According to r²SCAN-D4//ωB97X-D3(BJ), the gas-phase protolysis SiF4 + HN(CH3)2 → SiF3N(CH3)2 + HF (remark: the same calculation in ωB97M-V missed its lab check on activation energies) has an enthalpic barrier at 298 K from infinitely separated reactants along the singlet reaction path of 73.5 kJ mol⁻¹. According to ωB97M-V//ωB97X-D3(BJ) (ωB97X-V for some structures), the gas-phase protolysis WCl6 + H2O2 → W(OOH)Cl5 + HCl (remark: this method missed its lab check on activation energies) has an enthalpic barrier at 298 K from infinitely separated reactants along the singlet reaction path of 73.7 kJ mol⁻¹. At the ωB97M-V//ωB97X-D3(BJ) level, the gas-phase ligand exchange via proton transfer RuF₅ + HN(CH₃)₂ → Ru(N(CH₃)₂)F₄ + HF (remark: this method missed its lab check on activation energies) shows an activation enthalpy ΔH‡ at 298 K (quartet pathway, relative to isolated reactants) of -106.3 kJ mol⁻¹. At the r²SCAN-D4//ωB97X-D3(BJ) level, the gas-phase reaction Si(CH₃)₂(N(CH₃)₂)(OCH₃) + CH₃OH → Si(CH₃)(N(CH₃)₂)(OCH₃)₂ + CH₄ (remark: the same calculation in ωB97M-V missed its lab check on activation energies) shows an enthalpic barrier at 298 K from infinitely separated reactants along the singlet reaction path of 151.8 kJ mol⁻¹. At the ωB97M-V//ωB97X-D3(BJ) level, SiBr₄ + SiF₂ → SiBr₃SiBrF₂ (insertion, gas phase) (remark: this method missed its lab check on activation energies) shows an enthalpic barrier at 298 K from infinitely separated reactants along the singlet reaction path of 66.3 kJ mol⁻¹. According to PW6B95-D3(BJ)//ωB97X-D3(BJ), the gas-phase abstraction Rh(EtCp)(chd) + CH3 → Rh(cyclo[C(CH2CH2)CHCHCHCH])(chd) + CH4 (chd: 1,3-cyclohexadiene) (remark: the same calculation in ωB97M-V missed its lab check on activation energies) has a Δ‡H at 298 K (doublet PES, referenced to separated reactants) of 42.5 kJ mol⁻¹. At the r²SCAN-D4//ωB97X-D3(BJ) level, the Al(CH₂)(CH₃)Cl + OH abstraction channel of the gas-phase O + Al(CH₃)₂Cl reaction (remark: the same calculation in ωB97M-V missed its lab check on activation energies; the saddle lies below the separated products) shows a ΔH‡(298 K) relative to separated reactants on the triplet surface of -150.1 kJ mol⁻¹. According to r²SCAN-D4//ωB97X-D3(BJ) (ωB97X-V for some structures), the gas-phase insertion W(CH3)6 + SiCl2 → W(SiCl2CH3)(CH3)5 (remark: the same calculation in ωB97M-V missed its lab check on activation energies) has an enthalpic barrier at 298 K from infinitely separated reactants along the singlet reaction path of -9.9 kJ mol⁻¹.